DFT results

near-interface Al_In after H addition in a stack of amorphous Al2O3 on (001)-oriented bixbyite In2O3, site in bixbyite In2O3, depth 3.7 Å, origin at interface 1 / DFT-r2SCAN (remark: one site in one model; not checked against measurements) / binding energy (positive if bound) relative to interstitial H 7.3 Å into the bixbyite In2O3 (Fermi level at the VBM of bixbyite In2O3) 0.14 eV / binding energy (positive if bound) relative to interstitial H 7.3 Å into the bixbyite In2O3 (Fermi level at mid-gap of bixbyite In2O3) 0.14 eV / binding energy (positive if bound) relative to interstitial H 7.3 Å into the bixbyite In2O3 (Fermi level at the CBM of bixbyite In2O3) 0.14 eV